PBEsol gives the (11-20) surface of CoCuAl5 (R3m) (7.0 Å film) a DOS near E$_F$ (about ±0.2 eV) of 0.563 states/eV per atom, a spin polarization P close to the Fermi level of -17.45 % and a maximum local spin moment of 1.178 Bohr magnetons.

r²SCAN+D3(BJ) predicts that a freestanding sheet of Bi$_2$SSeI$_2$ (Pm) (2-layer slab) has a hole effective mass (harmonic mean over directions) of 1.206 m_e.

PBEsol gives BaCa$_6$Mg$_2$ (P4/mmm) a DOS near E$_F$ (about ±0.4 eV) of 1.225 states/eV per atom.

PBEsol+DMFT gives Hf$_2$NbVN$_4$ (Cm) a calculated VBM–CBM gap of 0.0 eV.

HSE06 predicts that the BaNiCu$_2$ (11$\bar{2}$0) surface (R3m) (t$_{film}$ = 4.2 Å) has an electron work function of 3.3 eV.

HSE06 gives YCuS$_2$ (P2$_1$2$_1$2$_1$) a calculated largest gap near E$_F$ of 2.104 eV and a calculated gap between the highest occupied and lowest unoccupied levels of 2.104 eV.

rev-vdW-DF2 gives a neutral Mo-site vacancy (site 2 of 3) in ordered W$_{0.5}$Mo$_{1.5}$N (P$\bar{4}$m2) (24 atoms/cell) a DOS near E$_F$ (about ±0.4 eV) of 0.545 states/eV per atom.

HSE06 gives WCr (Imma) (remark: doubtful: it includes the strain energy of another functional's geometry) an enthalpy of formation of 0.6 eV per atom.